DFT results

Within a mean-field microkinetic model on rev-vdW-DF2 (worse than guessing on published processes), thermal ALD of Rh on Rh(211) from [RhCl(PF3)2]2, then O2, then H2 (doses: 10 Pa for 2 s then 100 Pa for 10 s then 100 Pa for 10 s, with 5 s purges) (remark: this model missed its lab check; every site acts as a step edge in the model; saturation is unsure, as dense layers rebuild the surface; the film may be impure; by-products leave only because the model's crowding weakens their binding) is found to have a low-temperature edge of the ALD window for temperatures scanned from 50 to 400 °C of 50 °C and an upper bound of the ALD temperature window, 50–400 °C scan of 350 °C.
thermal ALD of Ru on Ru(0001) from Ru(cod)(CO)3, then N2H4 (doses: 10 Pa for 2 s then 100 Pa for 10 s, with 5 s purges, cod: 1,5-cyclooctadiene) was studied in a mean-field microkinetic model on rev-vdW-DF2 (worse than guessing on published processes) (remark: this model missed its lab check; the model has no sink for the precursor's carbon, so any that stays limits growth; rests on which adsorbates are assumed to crowd each other; the precursor may go on decomposing, so the real window may end far lower; the film may be impure; near this end, the cycles swing, perhaps falsely, and their mean is taken), where its low-temperature edge of the ALD window for temperatures scanned from 50 to 400 °C equals 375 °C.
Ir thermal ALD (Ir(EtCp)(CHD)/purge/NH3/purge/H2/purge) on Ir(111) (doses: 10 Pa for 2 s then 100 Pa for 10 s then 100 Pa for 10 s, with 5 s purges, chd: 1,3-cyclohexadiene) was studied in a mean-field microkinetic model on rev-vdW-DF2 (worse than guessing on published processes) (remark: this model missed its lab check; the model has no sink for the precursor's carbon, so any that stays limits growth; rests on which adsorbates are assumed to crowd each other; the precursor may go on decomposing, so the real window may end far lower; the film may be impure), where its low-temperature edge of the ALD window for temperatures scanned from 50 to 400 °C equals 375 °C.